Simulation summary

La7Pd3 in P63mc, hexagonal | PBE | ρ_calc: 6.930 g/cm^3 | average nearest-neighbor distance: 2.995 Å | length of lattice vector a: 10.40 Å | c-axis length: 6.603 Å | mean distance d_avg of the 6 nearest atoms from the Pd site: 3.037 Å